Simulation summary

PBEsol on HSE06 geometries run on BN (space group F-43m), carbon substituting for boron next to magnesium substituting for boron, charge +1, spin 1/2, about Cs symmetry, nucleus: B with 4 N at 1.53 to 1.57 Å, 1.53 Å from the atom with the most spin, mean of 2 alike finished: isotropic ¹¹B hyperfine coupling a = -7.98 MHz, axial ¹¹B hyperfine coupling b (A∥ = a + 2b) = 0.94 MHz, quadrupole coupling eQVzz/h of ¹¹B = 0.25 MHz, net spin on the atom (in its Voronoi cell) = 0.003 electrons